DFT results

Crystal; Symmetry; Theory; Result
Pb2Ti3O8; C2/m; PBEsol0; calculated smallest direct gap 3.744 eV
Mg-La-Ir-Pd compound Mg₃La₃IrPd₂; P6̄2m; r²SCAN; "lattice constant a 7.604 Å; lattice constant c 4.250 Å; density 6.981 g/cm³; mean distance to the nearest neighbour 2.923 Å"